{"compound": "adsorbed cyclo[C(CH₂CH₃)CH₂CH₂CH₂CH] on the Si-terminated CoSi₂(111) surface", "method": "detailed balance with unit sticking on rev-vdW-DF2", "remark": "this method missed its lab check on binding energies", "log10 of the desorption rate constant in s⁻¹ (200 °C)": 9.8, "log10 of the desorption rate constant in s⁻¹ (300 °C)": 11.0, "log10 of the desorption rate constant in s⁻¹ (400 °C)": 11.7}